Calculated properties

When hexagonal CN3VW3 [P-6m2, No. 187] is calculated with HSE, the calculated electronic band gap is 0.00 eV.
In the lab, CaTiO3 (Pnma) shows a band gap of 3.4 eV (n-type). We ran MS-B86bl on CaTiO3 [R-3] and found that its calculated electronic band gap is 3.96 eV.
When tetragonal Li4NiZn3 [P4/mmm, No. 123] (using the Mg4NiZn3 cell parameters) is calculated with HSE, the calculated electronic band gap is 0.00 eV.
When tetragonal AgAsSc2Se2 [I-4m2, No. 119] (uniaxially strained by +3% along [100], zero transverse strain) is calculated with optB88-vdW, the calculated electronic band gap is 1.09 eV.